Task: estimate the HSE06 on r2SCAN+rVV10 geometries result for a free-standing (001) film of 6 cation layers cut from monoclinic (P21/c) Hf0.5Zr0.5O2 (Hf and Zr in alternate planes, at -3% biaxial strain, bare) (remark: not checked against measurements; the k-mesh can miss a band edge).
Answer: ionisation energy (face with the higher vacuum level) 8.37 eV, ionisation energy (face with the lower vacuum level) 8.26 eV, electron affinity (face with the higher vacuum level) 3.24 eV, electron affinity (face with the lower vacuum level) 3.14 eV and theoretical band gap (counting any surface states) 5.12 eV

Task: estimate the r2SCAN+rVV10 result for an antipolar Pbca HfO₂ (201) slab in vacuum (7 cation layers) (indexed on a 10.0 × 5.2 × 5.0 Å cell, bare) (remark: not checked against measurements; the k-mesh can miss a band edge).
Answer: ionisation energy (mean of both faces) 6.12 eV, electron affinity (mean of both faces) 1.85 eV and theoretical band gap (counting any surface states) 4.28 eV